Simulation summary

1. interstitial H in amorphous In-Ga-Zn-O with an In:Ga:Zn atomic ratio of 3:1:1, independent structural model 3 with 168 atoms: HISS (remark: a learned potential made the glass; the activation energy is too high, to judge by measurements; corrected for the glass's own relaxation) long-range diffusion barrier relative to the most stable site, q = +1 1.64 eV
2. amorphous SiO2 with 4.1 OH per nm², reaction O-H* + Ru(cymene)(chd) → O-Ru(chd)(cymene·H)* (Ru(cymene)(chd) = (1,3-cyclohexadiene)(p-cymene)ruthenium) at a full inhibitor layer of (dimethylamino)trimethylsilane (bound by SiMe3(NMe2) + H* → SiC3H9* + C2H7N; 2.8 per nm²), 1.45 nm² cell, gas at 10 Pa: transition-state theory on rev-vdW-DF2//r²SCAN+rVV10 (remark: not checked against measurements; from a constrained structure, not a true saddle; includes a rearrangement of the surface; one patch of a glass that a learned potential made; the slab has a lower form; with estimated vibrations) log10 of the first-order rate constant for reaction of the adsorbed species, in s⁻¹, at 250 °C -32.0
3. electron-induced dipolar dissociation of gaseous MoO₂(OH) into O⁻ and MoO(OH)⁺: PBE0-D3(BJ)//ωB97X-D3(BJ) (remark: not checked against measurements) thermochemical onset at 0 K 12.71 eV
4. 4H-SiC, substitutional platinum on the silicon site, 4H phase, 1×10²⁰ defects/cm³ on Si h sites, -1 charge state, spin moment 3 μB each, excluding scattering by free carriers, isotropic average: PBEsol (partly with r²SCAN force constants) + T-matrix and Boltzmann transport (remark: the same calculation in r2SCAN missed its lab check on dopants that give free carriers; the defect's scattering is probably a little low; leaves out scattering by the defect's spin or reorientation; from a small supercell, whose images affect the defect strongly) reduction in lattice thermal conductivity at 300 K 70 %, added lattice thermal resistivity Δ(1/κL) at 300 K 5.5 m K/kW
5. gaseous 1,3-C4F6, name: hexafluoro-1,3-butadiene: PBE0-D3(BJ)//ωB97X-D3(BJ) vertical ionization potential 9.78 eV, adiabatic ionisation potential (AIP) 8.78 eV
6. electron-impact cracking of HC₃N gas to CHCC⁺ + N + 2e⁻, parent molecule: cyanoacetylene: CCSD(T)//ωB97X-D3(BJ) thermochemical onset at 0 K 17.36 eV
7. MoO₂(NH₂)Br on β-Mo₂N(001) with both Mo and N atoms in the terminating layer: RPBE//rev-vdW-DF2 (remark: the same calculation in rev-vdW-DF2 missed its lab check) formation energy w.r.t. Mo(s) + HBr(g) + NH₃(g) + H₂O(g) + H₂(g) -3.88 eV
8. Si-doped InGaZnO₄ (R3m, 11.1% of In sites substituted, 1.4×10²¹ cm⁻³), Ga and Zn ordered into separate layers, periodic impurities in the neutral charge state, lattice vectors from r2SCAN before doping, SOC off: LAK on r²SCAN geometries (remark: the same calculation in HSE06 missed its lab check) calculated doping-induced change in the separation of the host-like conduction and valence band edges -0.134 eV